First-principles data

We ran DFT-r2SCAN on silver incorporated on the platinum sublattice (site 3 of 3) in trigonal TiVPt3Si5 (P3m1) (on 1 of 9 sublattice sites) (remark: doubtful: two programs disagree under PBEsol) and found that its total spin moment m_s of the cell is 5.581 μB.
We ran HISS on ruthenium incorporated on the aluminum sublattice in tetragonal NiAl2O4 (I41/amd) (on 1 of 8 sublattice sites) and found that its total spin moment m_s of the cell is 9 μB and its largest local magnetic moment (spin contribution) is 1.745 μB.
We ran r²SCAN-L on nitrogen incorporated on the oxygen sublattice (3-fold site) in monoclinic LaAlGeO5 (C2/c) (on 1 of 20 sublattice sites) and found that its total spin moment m_s of the cell is 1 μB and its largest local magnetic moment (spin contribution) is 0.573 μB.
We ran DFT (LDA) on a neutral iodine vacancy defect (site 2 of 2) in hexagonal AgI (P63mc) (32-site supercell) (remark: doubtful: the moment doesn't fit the electron count, so bands are partly filled on this k-mesh) and found that its total spin moment m_s of the cell is 0.555 μB and its largest local magnetic moment (spin contribution) is 0.113 μB.
When palladium incorporated on the silver sublattice in monoclinic AgNCO (P21/m) (on 1 of 8 sublattice sites) is calculated with TM, the total spin moment m_s of the cell is 1 μB and the largest local magnetic moment (spin contribution) is 0.658 μB.
When a neutral H interstitial in MoMnCo2 (P4/mmm) (32-atom cell) is calculated with DFT-PBEsol (remark: doubtful), the total spin moment m_s of the cell is 8.05 μB.
We ran optB88-vdW on S substituting for I (4-fold site) in BaI2 (P31m) (1 in 18) and found that its total spin moment m_s of the cell is 0.997 μB and its largest local magnetic moment (spin contribution) is 0.354 μB.
When As substituting for S (next to 2 Mo and 1 W) in WMo3S4Se4 (Imm2) (12.5% As) is calculated with rVV10 (remark: doubtful: the moment doesn't fit the electron count, so bands are partly filled on this k-mesh), the total spin moment m_s of the cell is 0.598 μB and the largest local magnetic moment (spin contribution) is 0.101 μB.
When Na substituting for Ca in Sr4CaO5 (I4/m) (1 in 4) is calculated with TM (remark: doubtful: the moment doesn't fit the electron count, so bands are partly filled on this k-mesh), the total spin moment m_s of the cell is 0.550 μB and the largest local magnetic moment (spin contribution) is 0.039 μB.
We ran r²SCAN+D3(BJ)-ATM on vanadium incorporated on the silicon sublattice in reidite (ZrSiO4) (I41/a) (on 1 of 4 sublattice sites) and found that its total spin moment m_s of the cell is 1 μB and its largest local magnetic moment (spin contribution) is 0.782 μB.
When a neutral Co vacancy in LiZrCoGe (F-43m) (32-atom cell) is calculated with DFT-r2SCAN, the total spin moment m_s of the cell is 1 μB and the largest local magnetic moment (spin contribution) is 0.249 μB.
We ran DFT-r2SCAN on tellurium incorporated on the iodine sublattice (site 1 of 2) in rhombohedral RbKPb2I6 (R3) (on 1 of 18 sublattice sites) and found that its total spin moment m_s of the cell is 1 μB and its largest local magnetic moment (spin contribution) is 0.659 μB.
We ran DFT-HSE06 on strontium incorporated on the gadolinium sublattice in tetragonal RbGdTe4 (P4/nbm) (on 1 of 4 sublattice sites) (remark: doubtful) and found that its total spin moment m_s of the cell is 21 μB and its largest local magnetic moment (spin contribution) is 6.904 μB.
We ran r²SCAN+rVV10 on a neutral oxygen vacancy defect in cubic Ra2IrNiO6 (Fm-3m) (30-site supercell) and found that its total spin moment m_s of the cell is 13 μB and its largest local magnetic moment (spin contribution) is 1.746 μB.
When manganese incorporated on the chromium sublattice (site 1 of 2) in monoclinic CaCrF5 (C2/m) (on 1 of 4 sublattice sites) is calculated with DFT-PBEsol, the total spin moment m_s of the cell is 1 μB and the largest local magnetic moment (spin contribution) is 3.569 μB.
When titanium incorporated on the mercury sublattice in wurtzite-stannite Cu2HgSiSe4 (on 1 of 4 sublattice sites) is calculated with DFT-r2SCAN, the total spin moment m_s of the cell is 1.926 μB and the largest local magnetic moment (spin contribution) is 1.535 μB.
When molybdenum incorporated on the niobium sublattice in monoclinic GaNbO4 (P2/c) (on 1 of 8 sublattice sites) is calculated with DFT-r2SCAN, the total spin moment m_s of the cell is 1 μB and the largest local magnetic moment (spin contribution) is 0.562 μB.
When iridium incorporated on the silicon sublattice in chalcopyrite CdSiAs2 (I-42d) (on 1 of 8 sublattice sites) is calculated with DFT-HSE06 (remark: doubtful), the total spin moment m_s of the cell is 0.998 μB and the largest local magnetic moment (spin contribution) is 0.407 μB.
When arsenic incorporated on the sulfur sublattice in tetragonal MnHgC4N4S4 (I-4) (on 1 of 8 sublattice sites) is calculated with mTASK, the total spin moment m_s of the cell is 11 μB and the largest local magnetic moment (spin contribution) is 4.573 μB.
When a neutral arsenic vacancy defect (site 1 of 3) in trigonal Ga5AlP3As3 (P3m1) (36-site supercell) is calculated with EV93 (remark: doubtful), the total spin moment m_s of the cell is 0.971 μB.
We ran rVV10 on indium incorporated on the vanadium sublattice in trigonal MoVTe4 (P-3m1) (on 1 of 6 sublattice sites) (remark: doubtful: the moment doesn't fit the electron count, so bands are partly filled on this k-mesh) and found that its total spin moment m_s of the cell is 5.572 μB and its largest local magnetic moment (spin contribution) is 1.189 μB.
We ran DFT-PBEsol on calcium incorporated on the potassium sublattice (10-fold site) in tetragonal K5PdO2Br (P4/mmm) (on 1 of 20 sublattice sites) (remark: doubtful: the moment doesn't fit the electron count, so bands are partly filled on this k-mesh) and found that its total spin moment m_s of the cell is 0.775 μB and its largest local magnetic moment (spin contribution) is 0.011 μB.
We ran DFT-PBEsol on sulfur incorporated on the oxygen sublattice (4-fold site) in rhombohedral SrNi2V2O8 (R-3) (on 1 of 32 sublattice sites) and found that its total spin moment m_s of the cell is 0.000 μB and its largest local magnetic moment (spin contribution) is 1.377 μB.
When Bi substituting for Ge in Mg2GeO4 (Fd-3m) (1 in 8) is calculated with DFT (LDA), the total spin moment m_s of the cell is 0.996 μB and the largest local magnetic moment (spin contribution) is 0.153 μB.